At the r2SCAN+rVV10 level, monoclinic MgSb2F12 (magnesium hexafluoroantimonate) in C2 shows a rms displacement along one axis at 0 K (Mg) of 0.052 Å, a rms displacement along one axis at 0 K (Sb) of 0.035 Å and a rms displacement along one axis at 0 K (F) of 0.064 Å.

At the r2SCAN with HSE06 band edges level, a Zr substitutional on Sc (Zr_Sc) in monoclinic YScO2Se in P21/m (under the most favorable growth conditions for the defect) (remark: further charges may be stable) shows a formation energy with Fermi level in mid gap of -0.41 eV.

At the r2SCAN shifted to the HSE06 gap level, LaPuN2I in P21/m shows a direct absorption at 589 nm of 15 per μm.

According to r2SCAN+rVV10 shifted to the HSE06 gap, 1T-Sc2CCl2 has a direct absorption at 589 nm of 18 per μm.